When NiRh₂Hf (space group P4/mmm) is calculated with r²SCAN, the ρ_calc is 12.88 g/cm3, the mean NN distance is 2.702 angstrom, the unit-cell parameter a is 3.915 angstrom, the length of lattice vector c is 3.726 angstrom and the mean Hf-site bond distance (CN = 12) is 2.724 angstrom.
When Ag₂RbCsBrCl₃ (space group Cm) is calculated with HSE06, the ρ_calc is 3.844 g/cm3, the mean NN distance is 2.827 angstrom, the unit-cell parameter a is 15.16 angstrom, the lattice parameter b is 4.419 angstrom, the length of lattice vector c is 8.003 angstrom and the conventional unit-cell parameter β is 91.16 °.
When Al₂Ga₂N₃Sb (space group Cm) is calculated with r²SCAN, the ρ_calc is 4.861 g/cm3, the mean NN distance is 1.983 angstrom, the unit-cell parameter a is 11.64 angstrom, the lattice parameter b is 3.287 angstrom, the length of lattice vector c is 6.498 angstrom and the conventional unit-cell parameter β is 101.0 °.
We ran r²SCAN on InAgCuCa (space group F4̄3m) and found that its ρ_calc is 6.784 g/cm3, its mean NN distance is 2.960 angstrom, its unit-cell parameter a is 6.836 angstrom and its mean Cu-site bond distance (CN = 8) is 2.960 angstrom.
We ran r²SCAN on RuWNb₂C₄ (space group P3m1) and found that its ρ_calc is 9.959 g/cm3, its mean NN distance is 2.175 angstrom, its unit-cell parameter a is 2.966 angstrom, its length of lattice vector c is 11.35 angstrom and its mean Ru-site bond distance (CN = 6) is 2.182 angstrom.
We ran GGA-PBEsol on CaAg3Zn2 (space group P6/mmm) and found that its ρ_calc is 7.228 g/cm3, its mean NN distance is 2.746 angstrom, its unit-cell parameter a is 5.584 angstrom, its length of lattice vector c is 4.206 angstrom and its mean Zn-site bond distance (CN = 6) is 2.650 angstrom.
We ran r²SCAN on TaNb2Si3C6 (space group P3m1) and found that its ρ_calc is 5.914 g/cm3, its mean NN distance is 1.962 angstrom, its unit-cell parameter a is 3.204 angstrom, its length of lattice vector c is 16.52 angstrom and its mean Nb-site bond distance (CN = 4) is 2.078 angstrom.
We ran HSE06 on ZnMgGe₂As₄ (space group Pc) and found that its ρ_calc is 4.662 g/cm3, its mean NN distance is 2.454 angstrom, its unit-cell parameter a is 6.669 angstrom, its lattice parameter b is 6.977 angstrom, its length of lattice vector c is 10.55 angstrom and its conventional unit-cell parameter β is 129.1 °.
We ran r²SCAN on Ru₂Ni₂Sr₂Si₃Ge (space group C2) and found that its ρ_calc is 6.085 g/cm3, its mean NN distance is 2.508 angstrom, its unit-cell parameter a is 5.701 angstrom, its lattice parameter b is 10.94 angstrom, its length of lattice vector c is 5.704 angstrom and its conventional unit-cell parameter β is 90.16 °.
We ran r2SCAN+D3(BJ) on Bi₂Se₂Te (space group Immm) and found that its ρ_calc is 6.977 g/cm3, its mean NN distance is 2.960 angstrom, its unit-cell parameter a is 4.265 angstrom, its lattice parameter b is 5.834 angstrom, its length of lattice vector c is 13.46 angstrom and its shortest distance between bismuth and a neighbouring atom is 2.926 angstrom. Experiment gives Bi2Se2Te (tetradymite structure, R-3m) a density of 7.94 g/cm³ (from X-ray cell).
When Ga₂Fr₂Sb₂O (space group C2/m) is calculated with HSE06, the ρ_calc is 6.226 g/cm3, the mean NN distance is 2.563 angstrom, the unit-cell parameter a is 12.97 angstrom, the lattice parameter b is 4.456 angstrom, the length of lattice vector c is 9.084 angstrom and the conventional unit-cell parameter β is 120.9 °.
When GeSeSO₈ (space group Cm) is calculated with r2SCAN+D3(BJ), the ρ_calc is 3.565 g/cm3, the mean NN distance is 1.594 angstrom, the length of lattice vector c is 4.543 angstrom, the conventional unit-cell parameter β is 97.71 °, the average distance between S and its 4 nearest neighbours is 1.499 angstrom and the average distance between Se and its 4 nearest neighbours is 1.665 angstrom.
When PtBr₃I (space group C2/m) is calculated with rVV10, the ρ_calc is 6.495 g/cm3, the mean NN distance is 2.588 angstrom, the unit-cell parameter a is 11.44 angstrom, the lattice parameter b is 7.886 angstrom, the length of lattice vector c is 8.451 angstrom and the conventional unit-cell parameter β is 131.1 °.
We ran r²SCAN on CuNiMo (space group I4mm) and found that its ρ_calc is 9.697 g/cm3, its mean NN distance is 2.524 angstrom, its unit-cell parameter a is 2.615 angstrom, its length of lattice vector c is 10.93 angstrom and its mean Mo-site bond distance (CN = 12) is 2.640 angstrom.
When TiCo3Zn2 (space group P4/mmm) is calculated with GGA-PBEsol, the ρ_calc is 8.434 g/cm3, the mean NN distance is 2.466 angstrom, the unit-cell parameter a is 2.899 angstrom, the length of lattice vector c is 8.324 angstrom and the mean Ti-site bond distance (CN = 8) is 2.477 angstrom.
We ran GGA-PBEsol on Ti2TaMoC4 (space group P2/m) and found that its ρ_calc is 8.561 g/cm3, its mean NN distance is 2.160 angstrom, its unit-cell parameter a is 5.309 angstrom, its lattice parameter b is 3.060 angstrom, its length of lattice vector c is 5.325 angstrom and its conventional unit-cell parameter β is 109.4 °.